Calculations on YNp₅P₆ (yttrium neptunium phosphide) in C2/m with r²SCAN yield a zz component of the Y electric-field-gradient tensor in its principal axis system of 0.19 ×10²¹ V/m² and a (Vxx − Vyy)/Vzz at the Y site of 0.77. Calculations on the Fe-Pt-Ga compound Fe₃Pt₄Ga in Pmmm with r²SCAN yield a zz component of the Ga electric-field-gradient tensor in its principal axis system of -1.05 ×10²¹ V/m², a (Vxx − Vyy)/Vzz at the Ga site of 0.22, a Ga NQCC (absolute value) of 4.35 MHz and a highest nuclear quadrupole resonance frequency of gallium of 2.19 MHz.